Computed values

Q: What does LDA give for Al2Ga4P2As3Sb (space group Cm) (remark: doubtful: it includes the strain energy of another functional's geometry)?
A: The Ga6P2As3Sb–Al6P2As3Sb mixing energy (Cm endmembers as reference) is 5.728 meV per atom.